Computed values

TASK gives Pb4H6Cl10Si4 (P-1, No. 2) (ε_[100] = -1.2%, uniaxial) a computed energy gap of 2.8 eV.
r2SCAN+D3(BJ) predicts that C9H6AuClN3PS3 (P-1, No. 2) (at 2 gigapascals) has a hole effective mass m_h* harmonically averaged over directions of 1.576 mₑ.